Calculated properties

Task: estimate the RPBE result for B diffusion along the Σ11 (113)[1-10] symmetric tilt grain boundary in fcc Ir (remark: the same calculation in r2SCAN missed its lab check).
Answer: substitutional boron energy relative to the most stable boron state there 0.82 eV and interstitial boron energy relative to the most stable boron state there 0.00 eV